Calculated properties

Within HSE06 ΔSCF on r2SCAN+rVV10 geometries, an O atom (in C4H10AlO; bonded to C and Al; accepting an H bond from O) of the adsorbed product of the step O-H* + AlMe2(OiPr) → O-AlMe(OiPr)* + CH4 on surface-hydroxylated (0001) α-Al2O3 (areal density of bridging OH = 15.3 nm⁻²) (surface concentration Γ = 0.73 nm⁻²) (remark: its lab check passed, but had no case like this; the product may have lower forms) is found to have a core-level O 1s binding-energy shift (relative to the substrate's own line) of 0.40 eV. Within PBEsol ΔSCF on r2SCAN+rVV10 geometries, an O atom (in HO2; bonded to O, and to Zn of the surface; accepting an H bond from O) of reacted H2O2 (split into HO2 (on Zn) and H (on O)) on hydroxylated wz-ZnO(0001) (5.6 μ-OH nm⁻²) (surface concentration Γ = 0.92 nm⁻²) (remark: not checked against measurements; the slab has an unscreened polarization field; other products may be lower; less sure, as electrons probably drifted into a level that the hole pulls down) is found to have a core-level O 1s binding-energy shift (relative to O bonded to H and O in gaseous H2O2) of -6.14 eV. Within HSE06 ΔSCF, an O atom (bonded to 3 Hf at 2.03 to 2.14 Å; 2.7 Å from the defect's centre; 4.0 Å into the amorphous HfO2 from the interface) at interstitial O (charge -2; 2.7 Å into the amorphous HfO2 from the interface) in a stack of amorphous HfO2 on amorphous In3GaZn2O8 (remark: atoms' shifts narrowly missed their lab check; one small model of the interface; includes a wider rearrangement of the stack; atoms move off their sites) is found to have a core-level O 1s binding-energy shift (relative to the mean line inside the amorphous HfO2 without the defect) of -0.78 eV. An O atom (neighbours Zn at 1.82 Å (which has 3 O), Zn at 1.98 Å (4 O), Zn at 2.03 Å (4 O), Zn at 2.03 Å (4 O); 3.03 Å from the defect) at an O vacancy (charge +2; the missing O was bonded to 5 Zn; nearest metals Zn at 2.3 Å, Zn at 2.3 Å, Zn at 2.4 Å, Zn at 2.6 Å and Zn at 2.7 Å) in amorphous gallium zinc oxide with an atomic Ga:Zn ratio of 1:5 was studied in HSE06 ΔSCF on r2SCAN geometries (remark: not checked against measurements; a learned potential made the glass; includes a lasting rearrangement of the glass; without the cell's charged background, about 0.2 eV higher per unit of positive charge), where its core-level O 1s binding-energy shift (relative to its element's mean in the defect-free film) equals 0.80 eV. An O atom (neighbours Zn at 1.94 Å (which has 4 O), Zn at 2.00 Å (3 O), Zn at 2.00 Å (4 O), Zn at 2.13 Å (4 O); 2.59 Å from the defect) at an O vacancy (charge 0; the missing O was bonded to 4 Zn; nearest metals Zn at 1.6 Å, Zn at 1.8 Å, Zn at 1.9 Å, Zn at 2.1 Å and Zn at 3.5 Å) in amorphous In-Zn oxide (In:Zn = 1:3) was studied in HSE06 ΔSCF on r2SCAN geometries (remark: not checked against measurements; a learned potential made the glass), where its core-level O 1s binding-energy shift (relative to its element's mean in the defect-free film) equals 0.22 eV. An O atom (bonded to 3 In at 2.04 to 2.11 Å; 2.9 Å from the defect's centre; 3.2 Å into the amorphous In2O3 from the interface) at an In vacancy with added 3 H (charge 0; 3.4 Å into the amorphous In2O3 from the interface) in a stack of amorphous HfO2 film on amorphous In2O3 was studied in PBEsol ΔSCF on HSE06 geometries (remark: atoms' shifts narrowly missed their lab check; one small model of the interface; includes a wider rearrangement of the stack), where its core-level O 1s binding-energy shift (relative to the same atom without the defect) equals -0.16 eV, its initial-state part of the O 1s shift (relative to the same atom without the defect) equals -0.22 eV and its final-state (screening) part of the O 1s shift (relative to the same atom without the defect) equals 0.06 eV. Within HSE06 ΔSCF on r2SCAN geometries, an O atom (neighbours In at 2.08 Å (which has 5 O), In at 2.12 Å (4 O), In at 2.38 Å (4 O); H at 2.25 Å; 2.16 Å from the defect) at an O vacancy with one H 3.5 Å away (charge -1; as H on metal; the missing O was bonded to 3 In and 1 Ga; the metals nearest to the vacant site are In at 1.6 Å, In at 1.8 Å, In at 2.2 Å, Zn at 3.5 Å and Ga at 3.6 Å) in amorphous InGaZnO4 (remark: not checked against measurements; a learned potential made the glass; metals trap two of the electrons, and in HSE06 such forms are almost never as stable as charge +1; without the cell's charged background, about 0.2 eV higher per unit of positive charge) is found to have a core-level O 1s binding-energy shift (relative to its element's mean in the defect-free film) of -1.27 eV. An O atom (of a hydroxyl; neighbours In at 2.12 Å (which has 5 O), Zn at 2.17 Å (4 O), In at 2.35 Å (6 O); H at 0.987 Å; 0.99 Å from the defect) at interstitial H (charge -1; as a hydroxyl; nearest metals In at 2.3 Å, Zn at 2.4 Å, In at 2.5 Å, In at 2.7 Å and In at 2.9 Å) in amorphous In-Ga-Zn oxide (In:Ga:Zn = 10:1:1) was studied in HSE06 ΔSCF on r2SCAN geometries (remark: a learned potential made the glass; it may ionize in a larger cell; metals trap two of the electrons, and in HSE06 such forms are almost never as stable as charge +1; includes a lasting rearrangement of the glass; without the cell's charged background, about 0.2 eV higher per unit of positive charge), where its core-level O 1s binding-energy shift (relative to its element's mean in the defect-free film) equals 1.41 eV. Within HSE06 ΔSCF on r2SCAN+rVV10 geometries, an O atom (bonded to O and Si of the surface) of adsorbed atomic O on α-cristobalite SiO2(101) with 4.9 Si-H per nm² (coverage 0.61 per nm²) (remark: not checked against measurements; at best metastable, as a reacted form is lower; a bond of the surface opens; less sure, as electrons probably drifted into a level that the hole pulls down) is found to have a core-level O 1s binding-energy shift (relative to O bonded to 2 H in gaseous H2O) of -1.06 eV. Within LAK ΔSCF on r2SCAN geometries, the O atom (of those within 4 Å) whose 1s level changes most at an O vacancy (charge +2) in amorphous Ga-Zn oxide (Ga:Zn = 2:1) (remark: not checked against measurements; a learned potential made the glass; without the cell's charged background, about 0.2 eV higher per unit of positive charge; some sites include a lasting rearrangement of the glass) is found to have a core-level O 1s binding-energy shift (relative to its element's mean in the defect-free film, mean over the 3 sites where it's bonded to 3 Ga and 1 Zn) of 0.51 eV and a core-level O 1s binding-energy shift (relative to its element's mean in the defect-free film, mean over the 3 sites where it's bonded to 1 Ga and 3 Zn) of 0.32 eV. An O atom (in C2H3O2; bonded to C, and to Sn of the surface; one of 2 alike) of reacted acetic acid (split into C2H3O2 (on Sn) and H (on O)) on bare (110) surface of rutile SnO2 (surface concentration Γ = 0.78 nm⁻²) was studied in HSE06 ΔSCF on r2SCAN+rVV10 geometries (remark: not checked against measurements; other products may be lower), where its core-level O 1s binding-energy shift (relative to O bonded to C in gaseous AcOH) equals 0.44 eV. Within PBEsol ΔSCF on HSE06 geometries, an O atom (bonded to 1 N at 1.45 Å, 1 Ga at 1.97 Å and 1 In at 2.13 Å; bonded to the added N; 1.6 Å into the amorphous InGaZnO4 from the interface) at an O vacancy with added N (charge +1; 2.2 Å into the amorphous InGaZnO4 from the interface) in a stack of a-SiO2 on a-InGaZnO4 (model 2) (remark: atoms' shifts narrowly missed their lab check; one small model of the interface; includes a wider rearrangement of the stack; atoms move off their sites) is found to have a core-level O 1s binding-energy shift (relative to the mean line inside the amorphous InGaZnO4 without the defect) of 1.34 eV, an initial-state part of the O 1s shift (relative to the mean line inside the amorphous InGaZnO4 without the defect) of 0.98 eV and a final-state (screening) part of the O 1s shift (relative to the mean line inside the amorphous InGaZnO4 without the defect) of 0.36 eV. Within LAK ΔSCF on r2SCAN geometries, an O atom (neighbours In at 2.13 Å (which has 5 O), In at 2.17 Å (6 O), In at 2.33 Å (4 O), In at 2.33 Å (6 O); 2.11 Å from the defect) at an O vacancy holding one H (charge -1; as H on metal; the missing O was bonded to 3 In and 1 Ga; nearest metals In at 1.9 Å, In at 2.0 Å, Ga at 2.1 Å, In at 2.7 Å and Ga at 3.7 Å) in amorphous indium gallium oxide with an atomic In:Ga ratio of 3:1 (remark: not checked against measurements; a learned potential made the glass; it may ionize in a larger cell; metals trap two of the electrons, and in HSE06 such forms are almost never as stable as charge +1; without the cell's charged background, about 0.2 eV higher per unit of positive charge) is found to have a core-level O 1s binding-energy shift (relative to its element's mean in the defect-free film) of -0.29 eV. An O atom (neighbours Ga at 1.85 Å (which has 4 O), In at 2.06 Å (4 O), Zn at 2.06 Å (4 O); 3.37 Å from the defect) at an O vacancy (charge +2; the missing O was bonded to 1 In, 1 Ga and 1 Zn; nearest metals Ga at 2.0 Å, Zn at 2.3 Å, In at 2.8 Å, Ga at 3.1 Å and Zn at 3.1 Å) in non-crystalline In–Ga–Zn oxide with [In]:[Ga]:[Zn] = 1:4:1 was studied in HSE06 ΔSCF on r2SCAN geometries (remark: not checked against measurements; a learned potential made the glass; includes a lasting rearrangement of the glass; without the cell's charged background, about 0.2 eV higher per unit of positive charge), where its core-level O 1s binding-energy shift (relative to its element's mean in the defect-free film) equals 0.27 eV. Within HSE06 ΔSCF, an O atom (bonded to 1 H at 1.01 Å, 1 Zn at 2.02 Å and 2 In at 2.12 to 2.41 Å; bonded to the added H; 6.6 Å into the amorphous In3GaZn2O8 from the other interface) at Sn on In's site with added H (charge +2; 7.1 Å into the amorphous In3GaZn2O8 from the interface) in a stack of amorphous Al2O3 on amorphous In3GaZn2O8 (remark: atoms' shifts narrowly missed their lab check; one small model of the interface) is found to have a core-level O 1s binding-energy shift (relative to the mean line inside the amorphous In3GaZn2O8 without the defect) of 1.99 eV. Within HSE06 ΔSCF on r2SCAN+rVV10 geometries, an O atom (bonded to S, and to Hf of the surface) of intact adsorbed SOCl2 on amorphous HfO2 with 6.7 OH per nm² (coverage 0.84 per nm²) (remark: not checked against measurements; one small patch, and a learned potential made the glass; at best metastable, as a reacted form is lower) is found to have a core-level O 1s binding-energy shift (relative to O bonded to S in gaseous SOCl2) of -1.51 eV.